DFT-HSE06 predicts that a complex of a Si-site vacancy and a substitutional Cl impurity at the C site (V_Si–Cl_C) in 4H-SiC (4H polytype, charge 0, spin 1/2, on the hexagonal site of C and the quasi-cubic site of Si, about C1 symmetry, nucleus: C with 3 Si at 1.79 to 1.80 Å, 3.37 Å from the atom with the most spin) has a ¹³C hyperfine A-tensor eigenvalue closest to zero of 14.1 MHz, a ¹³C hyperfine tensor eigenvalue with the second-largest absolute value of 14.2 MHz, a ¹³C hyperfine tensor eigenvalue with the largest absolute value of 50.5 MHz and a core spin-polarisation contribution to the ¹³C Fermi contact term of -13.6 MHz.